DFT results

## NaSr2Si3O8(OH) in P-1, (100) surface
r2SCAN results
surface formation energy: 0.62 J/m^2

## monoclinic In7S48Sb24Tl in Cm
HSE06+D3 results
net magnetic moment μ: 0.00 μ_B/atom